DFT results

[DFT-HSE06] Sn4Se5 (I4/m, tetragonal): elastic constant C33 = 82.35 GPa, elastic constant C44 = 12.93 GPa, Poisson's ratio (Hill average) = 0.327, longitudinal speed of sound in a polycrystal = 3.375 km/s, transverse speed of sound in a polycrystal = 1.710 km/s, elastic Debye temperature = 189.2 K
[DFT-r2SCAN] TaCu2 (P6/mmm, hexagonal): volume = 13.5 Å³ per atom
[DFT-PBEsol] Mg2Zn3STe4 (R3m) (remark: without LO-TO splitting): highest zone-center phonon = 356 cm⁻¹
[DFT-PBEsol] Sr2InNbO6 (Fm-3m, cubic): formation energy = -2.65 eV per atom
[AM05] Sc2ZrPdPt2 (C2/c, monoclinic): density of states within about 0.4 eV of the Fermi level = 0.543 states/eV per atom
[rSCAN] BaAu2AgZn2 (P-3m1, trigonal): calculated band gap = 0.00 eV
[DFT (LDA)] zirconium germanate (Cmmm, orthorhombic) (remark: doubtful: it includes the strain energy of another functional's geometry): formation energy = -2.83 eV per atom
[DFT-HSE06] BiSbOSe2 (Cmc2_1, orthorhombic): calculated band gap = 0.91 eV
[WC] ordered Cs0.5Rb0.5HI2 (I422, tetragonal): volume = 39.4 Å³ per atom
[SCAN+rVV10] Au2CuPS4 (I-4, tetragonal): formation energy = -0.14 eV per atom
[DFT-r2SCAN] InGa2Al3As4Sb2 (Cm, monoclinic), -1.5% uniaxial strain along [100] (remark: without LO-TO splitting): highest zone-center phonon = 361 cm⁻¹
[DFT-PBEsol] ZrSiCSn (P3m1) (remark: without LO-TO splitting): highest zone-center phonon = 854 cm⁻¹
[DFT-r2SCAN] ditantalum silicide (I4/mcm, tetragonal): lattice constant a = 6.172 Å, lattice constant c = 5.044 Å, density = 13.48 g/cm³, mean distance to the nearest neighbour = 2.595 Å, shortest distance from Si to its first shell of neighbours = 2.522 Å, longest distance from Si to its first shell of neighbours = 2.631 Å; vs measured: a = 6.157 Å (tetragonal), density 13.54 g/cm³ (tetragonal, X-ray density)
[DFT-r2SCAN] Ba2MgAs2 (Cmc2_1, orthorhombic): lattice constant a = 4.598 Å, lattice constant b = 17.39 Å, lattice constant c = 8.193 Å, density = 4.550 g/cm³, mean distance to the nearest neighbour = 2.934 Å, mean distance from Ba to its 7 nearest neighbours = 3.435 Å
[MS-B86bl] Ca122 (P-3m1, trigonal) (remark: not the ground state): magnetic moment = 1.05 μB per atom
[DFT-r2SCAN] orthorhombic copper germanium selenide, +0.5% biaxial strain in the (010) plane: longest distance from Se to its first shell of neighbours = 2.512 Å, strain normal to the (010) plane = -0.361 %
[mBEEF] ScPd5As (P4/mmm, tetragonal): volume = 15.8 Å³ per atom
[WC] scandium dioxide (P-1, triclinic), +1% uniaxial strain along [001]: density of states within about 0.2 eV of the Fermi level = 0.319 states/eV per atom
[DFT-r2SCAN] GeSi7 (P-4m2), +1.5% biaxial strain in the (001) plane: energy relative to the unstrained cell = 4.974 meV/atom, mean in-plane stress, positive in tension = 2.584 GPa
[WC] CoAl2Si (P63/mmc): formation energy = -0.33 eV per atom
[DFT-PBEsol] Si3As4 (P6_3/m, hexagonal): volume = 24.5 Å³ per atom
[DFT-r2SCAN] Ca3Ni2O5 (Immm): lowest optical phonon at the zone centre (negative if imaginary) = -64.22 cm⁻¹
[optB88-vdW] AuAg2Zn (P4/mmm, tetragonal): lowest optical phonon at the zone centre (negative if imaginary) = 84.19 cm⁻¹
[optB88-vdW] ZrSnSe2Te2 (C2/m, monoclinic) (remark: without LO-TO splitting): highest zone-center phonon = 206 cm⁻¹
[DFT-PBEsol] AlAgZn (P-6m2) (remark: doubtful): mean Fermi velocity = 8.464 10⁵ m/s
[revTPSS] ordered AlP0.8As0.2 (I-4m2, tetragonal), at 3 GPa: volume = 20.4 Å³ per atom
[DFT-PBEsol] rubidium oxide (P-3m1, trigonal) (remark: doubtful): lattice constant c = 6.657 Å
[DFT-PBEsol] PdRhIn2 (Fm-3m, cubic): formation energy = -0.45 eV per atom
[DFT-PBEsol] TiNbAlC (P6_3mc, hexagonal): lowest optical phonon at the zone centre (negative if imaginary) = 88.15 cm⁻¹, resistivity from phonons at 300 K (in the basal plane) = 17.39 μΩ cm, resistivity from phonons at 300 K (along c) = 18.93 μΩ cm, electron-phonon coupling constant λ = 0.203, electrons' mean free path at 300 K = 11.98 nm; vs measured: TiNbAlC (P63/mmc): resistivity 78 μΩ cm (300 K)
[rVV10] strontium dithionate (R3, rhombohedral) (remark: doubtful): electron effective mass = 1.99 electron masses
[SevenNet-l3i5 (machine-learned potential)] Ti2MnVPt4 (Cmmm, orthorhombic): formation energy = -0.74 eV per atom
[DFT-HSE06] Sc4Ni3PtSb4 (P-43m) (remark: doubtful: it includes the strain energy of another functional's geometry): energy of mixing from ScPtSb and ScNiSb in the F-43m structure = 13.02 meV/atom